Calculated properties

CoTiSrBa3O8 [Amm2] | DFT (PBEsol) (remark: doubtful: the average over energy may be far from the value at the Fermi level itself, and can even change the other way) | DOS within ~0.4 eV of E_F: 0.329 states/eV per atom
SnPdSe4 [P2/m], ultrathin sheet, 2 layers | TM | ionisation energy: 5.57 eV
GaAu2MgBa [I-4m2], neutral antisite magnesium on the gold sublattice, 25-atom cell | optB88-vdW | DOS within ~0.4 eV of E_F: 0.537 states/eV per atom
Hg4Cd3MgTe8 [Pm], zinc atom occupying a mercury lattice site (site 1 of 4), 1 in 8 | DFT (r2SCAN) | ΔE_sub: -0.66 eV